DFT results

crystal, system, theory, remark, core-level Si 2p binding-energy shift (relative to the mean line inside the Si without the defect) [eV], initial-state part of the Si 2p shift (relative to the mean line inside the Si without the defect) [eV], final-state (screening) part of the Si 2p shift (relative to the mean line inside the Si without the defect) [eV]
SiO2/Si(001) (model 3), Si atom (bonded to 1 O at 1.64 Å and 3 Si at 2.33 to 2.35 Å; 2.9 Å from the defect's centre; 2.4 Å into the Si from the interface) at a regular Si-Si bond with added F (charge -1; 0.4 Å into the Si from the interface) in a stack, PBEsol ΔSCF on HSE06 geometries, "atoms' shifts narrowly missed their lab check; one small model of the interface; the passivant doesn't stay bonded at the defect; the named bond stays whole, and another breaks; the frozen core made Si's shifts 12% too large in test molecules", 0.19, -0.17, 0.36